rev-vdW-DF2 run on SiO2 (amorphous, surface OH: 4.1 nm⁻²), band of the O-H stretch of hydrogen-bonded OH bonded to Si (the 2nd highest in wavenumber of 3 such; one mode per cell) at the reacting site after the step O-H* + SiMe3(OMe) → O-SiMe2(OMe)* + CH4, lateral cell size 1.5 nm² (remark: one small patch, and a learned potential made the glass; the product may have lower forms) finished: ⟨d⟩ of the stretching bonds = 0.995 Å